Calculated properties

PBEsol+DMFT at 600 K with a fixed double counting, paramagnetic gives KLa2V3O9 [C2/m, no. 12] (double counting: fixed, kelvin: 600) an Eg (DMFT, paramagnetic) of 0.0 eV, a DMFT quasiparticle mass enhancement m*/mb of 2.1, a Sommerfeld constant per formula unit calculated within DMFT of 35.2 mJ/(mol K²), a largest PM-state long-lived site magnetic moment along one axis calculated with DMFT of 0.9 μ_B and a largest equal-time local moment ⟨m_z²⟩^(1/2) from dynamical mean-field theory (DMFT) of 1.72 μ_B.